Computed values

compound, symmetry, method, field gradient Vzz (Ca) [×10²¹ V/m²], field gradient's asymmetry (Ca), quadrupole coupling size (Ca) [MHz], highest NQR line (Ca) [MHz], field gradient Vzz (Mg) [×10²¹ V/m²], field gradient's asymmetry (Mg)
Ca-Mg-Zn compound CaMg₂Zn₆, P6/mmm, r²SCAN, 0.58, 0.00, 0.576, 0.123, -0.18, 0.00